Simulation summary

HSE predicts that potassium niobium selenide (KNbSe3) (Cmc21) has an energy of formation of -1.04 eV per atom. r2SCAN+U+rVV10 predicts that Cl5 Co2 H1 K2 (Pmm2) has a net moment of 0.00 μB per atom. r²SCAN predicts that lead platinum chloride (PbPtCl6) (F-43m) has a density of 4.83 g/cm³, an energy above competing phases of 24 meV/atom and a cohesive energy of 2.90 eV/atom. r²SCAN gives rubidium lithium osmium oxide (RbLiOs2O6) (P-31m) a magnetisation μ0M in r2SCAN of 0.00 T. r2SCAN+U gives As1 Bi1 Mn1 O5 (P-1) a largest atomic moment of 4.22 μB, a magnetisation of 0.00 T and a lead of parallel spins over the best other order of -3 meV per magnetic atom. HSE predicts that rubidium cadmium rhodium oxide (RbCd3RhO5) (P2/m) has a theoretical band gap of 1.22 eV. r²SCAN gives Pt3Ga (P4/mmm) a density of 18.25 g/cm³, an energy above competing phases of 110 meV/atom, a cohesive energy of 5.34 eV/atom and a states at Fermi level of 0.43 per eV per atom. r2SCAN+D4 gives Cl1 H6 I1 Si2 (Cm) a net moment of 0.00 μB per atom. r²SCAN gives intermetallic TiFeCoSn (P4/nmm) a volume of 14.1 Å³ per atom. r2SCANh predicts that sodium lithium gold oxide (NaLi2AuO2) (Pnnm) has an energy of formation of -1.44 eV per atom. HSE gives LuBiO3 (P3m1) a theoretical least direct gap of 3.20 eV. r²SCAN predicts that yttrium rhodium oxide (YRh2O6) (P-31m) has a volume of 12.2 Å³ per atom. r²SCAN gives rutile-type MnF2 a density of 3.96 g/cm³, an energy above competing phases of -160 meV/atom and a cohesive energy of 4.55 eV/atom. In experiments on it, the density is 3.98 g/cm³ (given as specific gravity) and the cohesive energy is 294 kcal/mol (total bonding energy per mole of formula units). r²SCAN predicts that intermetallic ZrNb3 (Fm-3m) has a density of 8.07 g/cm³, an energy above competing phases of 94 meV/atom, a cohesive energy of 6.15 eV/atom and a states at Fermi level of 1.74 per eV per atom. r²SCAN predicts that sodium barium iron oxide (NaBaFe2O6) (Fm-3m) has an energy of formation of -1.75 eV per atom. r2SCAN+U gives lithium cobalt manganese oxide (LiCoMnO4) (Imma) a net moment of 0.00 μB per atom.